r2SCAN meta-GGA predicts that tetragonal GaPdBaGe<sub>2</sub> (space group I4mm) has a ρ of 6.97 g/cm³, an E<sub>coh</sub> of 3.94 eV atom⁻¹ and a density of states at the Fermi energy of 0.30 per eV per atom.
r2SCAN meta-GGA gives orthorhombic MnKN<sub>2</sub> (space group Pnma) a ρ of 3.40 g/cm³, an E<sub>coh</sub> of 3.76 eV atom⁻¹ and a density of states at the Fermi energy of 0.32 per eV per atom.
r2SCAN+U predicts that monoclinic Ni<sub>4</sub>O<sub>5</sub> (space group C2/m) has a ρ of 5.92 g/cm³ and a density of states at the Fermi energy of 0.224 per eV per atom.
r2SCAN meta-GGA gives rhombohedral Ni<sub>2</sub>CoCa (space group R-3m) a ρ of 6.15 g/cm³, a ΔE vs. competing phases of 68 meV/atom, an E<sub>coh</sub> of 4.05 eV atom⁻¹ and a density of states at the Fermi energy of 0.79 per eV per atom.
r2SCAN meta-GGA predicts that orthorhombic CoPS (space group Pca2<sub>1</sub>) has a ρ of 5.13 g/cm³, a ΔE vs. competing phases of -90 meV/atom and an E<sub>coh</sub> of 4.30 eV atom⁻¹. In the lab, CoPS (pyrite-type derivative, tetragonal) shows a density of 5.08 g/cm³ (298 K, X-ray density).
r2SCAN meta-GGA predicts that monoclinic MnAsO<sub>4</sub> (space group C2/c) has a ρ of 4.56 g/cm³, a ΔE vs. competing phases of 7 meV/atom and an E<sub>coh</sub> of 4.55 eV atom⁻¹.
r2SCAN meta-GGA predicts that orthorhombic TaMnN<sub>2</sub> (space group Cmcm) has a ρ of 10.68 g/cm³, a ΔE vs. competing phases of 73 meV/atom, an E<sub>coh</sub> of 6.13 eV atom⁻¹ and a density of states at the Fermi energy of 0.16 per eV per atom.
r2SCAN+rVV10 gives Ti6Os2Zn (space group Fmmm) a ρ of 8.82 g/cm³, an E<sub>coh</sub> of 5.78 eV atom⁻¹ and a density of states at the Fermi energy of 0.668 per eV per atom.